Computed values

Compound	System	Functional	Remark	Result
B interstitial at the coincidence interface between tetragonal WSi2(110) and Ta-terminated TaN(0001) (WC structure)	solute coverage 1 atom per 0.71 nm², 4:9 coincidence cell, 0.2° rotation, TaN strained 3.1% and 2.3%	RPBE	not checked against measurements; an idealized interface, with no sites tried inside the TaN	segregation energy from an interstitial site in bulk WSi2 (negative if bound) (most stable site) -2.37 eV
interstitial fluorine at the (112)/[1-10] symmetric tilt boundary in WSi2 (C11b structure)	most stable interstitial site that displaces no host atom, one solute atom per 0.82 nm²	r²SCAN	not checked against measurements	segregation energy from an interstitial site in bulk WSi2 (negative if bound) -3.24 eV